DFT results

CrB-type NbB (Cmcm), (001) surface, 6.3 Å film; PBE; electron work function 3.53 eV; vs experiment: NbB (Cmcm): work function = 3.61 eV (298 K)
(100)-oriented GePb2 surface (#119), slab thickness = 4.7 Å; PET-OMAD-S (machine-learned potential); E_surf 0.27 J/m^2